First-principles data

## trigonal VFeC (space group P3m1)
r²SCAN results
net magnetic moment: 0.71 μB per atom

## monoclinic Na2CoGaO4 (space group C2/m), uniaxially strained by +1.6% along [010]
PBEsol results
lowest optical phonon at the zone centre (negative if imaginary): 175.7 cm⁻¹

## tetragonal ordered CuCoAs0.5Sb0.5 (space group P4mm), uniaxially strained by -0.75% along [110]
SevenNet-l3i5 (machine-learned potential) results
energy relative to the unstrained cell: 0.185 meV/atom
uniaxial stress, positive in tension: -0.553 GPa

## cubic HgFeAl4O8 (space group F-43m)
PBEsol results
remark: doubtful
density of states within about 0.4 eV of the Fermi level: 0.207 states/eV per atom
spin polarisation near the Fermi level: -97.01 %

## rhombohedral ordered Mg0.5Zn0.5O (space group R-3m), -0.75% isotropic strain within the (0001) plane
PBEsol results
energy relative to the unstrained cell: 1.191 meV/atom
mean in-plane stress, positive in tension: -2.676 GPa

## SrCaCu2Se4 (space group P4/mmm), -2.25% biaxial strain in the (100) plane, other dimensions held
PBE results
mean distance to the nearest neighbour: 2.611 Å
shortest distance from Ca to its first shell of neighbours: 3.053 Å
longest distance from Ca to its first shell of neighbours: 3.110 Å

## Ga2SSeTe, atomically thin sheet
PBE results
mean distance to the nearest neighbour: 2.567 Å
height between the outermost atoms: 6.508 Å
lattice constant a: 3.747 Å
mean distance from the Ga site to its first shell of neighbours: 2.638 Å

## cuprite Cu2O, under +1.5% shear between [001] and [110]
rigid-ion Morse (force field) results
lowest optical phonon at the zone centre (negative if imaginary): -35.43 cm⁻¹